First-principles data

an isolated pair of neutral Cl and Cd atoms (lowest electronic state found, head-on collision, by centre-of-mass energy) was studied in scalar-relativistic MP2 (remark: not checked against measurements), where its r_min at 1 eV equals 1.838 Å, its r_min at 3 eV equals 1.741 Å, its r_min at 10 eV equals 1.558 Å, its r_min at 30 eV equals 1.326 Å, its r_min at 100 eV equals 1.041 Å and its r_min at 300 eV equals 0.807 Å.
an isolated neutral Al–Cr atom pair (lowest-energy electronic solution found, head-on encounter, energy as ECM) was studied in scalar-relativistic CCSD(T) (remark: not checked against measurements; less sure, as one determinant describes the pair poorly), where its r_min at 10 eV equals 1.444 Å, its r_min at 30 eV equals 1.171 Å and its r_min at 100 eV equals 0.908 Å.
an isolated neutral Be–Co atom pair (lowest-energy electronic solution found, head-on encounter, energy as ECM) was studied in scalar-relativistic ωB97M-V (remark: not checked against measurements), where its r_min at 1000 eV equals 0.2897 Å and its r_min at 3000 eV equals 0.175 Å.
an isolated neutral Si–Zr atom pair (lowest-energy electronic solution found, head-on encounter, energy as ECM) was studied in scalar-relativistic MP2 (remark: not checked against measurements), where its r_min at 1000 eV equals 0.517 Å and its r_min at 3000 eV equals 0.343 Å.
Within scalar-relativistic Hartree-Fock, an isolated pair of neutral Sc and I atoms (lowest electronic state found, head-on collision, by centre-of-mass energy) (remark: not checked against measurements) is found to have a r_min at 1000 eV of 0.612 Å and a r_min at 3000 eV of 0.423 Å.
Within scalar-relativistic PBE0, an isolated pair of neutral K and Re atoms (lowest electronic state found, head-on collision, by centre-of-mass energy) (remark: not checked against measurements; lacks spin-orbit coupling, which matters here) is found to have a r_min at 1 eV of 2.311 Å, a r_min at 3 eV of 2.001 Å, a r_min at 10 eV of 1.641 Å, a r_min at 30 eV of 1.372 Å and a r_min at 100 eV of 1.080 Å.
an isolated neutral Y–Mo atom pair (lowest-energy electronic solution found, head-on encounter, energy as ECM) was studied in scalar-relativistic MP2 (remark: not checked against measurements), where its r_min at 30 eV equals 1.376 Å, its r_min at 100 eV equals 1.136 Å, its r_min at 300 eV equals 0.907 Å, its r_min at 1000 eV equals 0.656 Å and its r_min at 3000 eV equals 0.4683 Å.
an isolated neutral O–Sb atom pair (lowest-energy electronic solution found, head-on encounter, energy as ECM) was studied in scalar-relativistic LDA (remark: not checked against measurements), where its r_min at 1 eV equals 1.406 Å, its r_min at 3 eV equals 1.368 Å, its r_min at 10 eV equals 1.277 Å, its r_min at 30 eV equals 1.134 Å, its r_min at 100 eV equals 0.910 Å and its r_min at 300 eV equals 0.681 Å.